Calculated properties

GGA-PBE predicts that monoclinic InNa5Se2S2 (P21, No. 4) (remark: doubtful: it includes the strain energy of another functional's geometry) has a mixing energy relative to Na5InS4 and Na5InSe4 in the P21/m structure of 1.279 meV atom⁻¹.